Calculated properties

Crystal	Symmetry	Theory	Remark	Energy of mixing ΔE_mix (reference states: MgHg2Te3 and MgCd2Te3, both in space group I-4m2) [meV per atom]
MgCdHgTe3	C222, No. 21	LAK	doubtful: it includes the strain energy of another functional's geometry	1.835